Simulation summary

With r2SCAN on r2SCAN+rVV10 geometries, we obtain for a surface Ru atom (bonded to 9 Ru, and to Cl and W of the adsorbate; 0.1 Å above the adsorbate-free surface's top heavy atom; one of 2 alike) beside the adsorbed product of the step WCl4* → WCl3* + Cl* (earlier: WCl5 dissociates at its bond to Cl) on clean Ru(0001) surface (surface concentration Γ = 0.99 nm⁻²) (remark: the product may have lower forms) an initial-state Bader charge of Ru (no core hole) of 0.06 e, a Bader charge on core-ionised Ru, counting the hole's positive charge of -0.22 e and a full span of initial-state Ru 3d5/2 XPS shifts within the set of like atoms (highest − lowest) of 0.08 eV.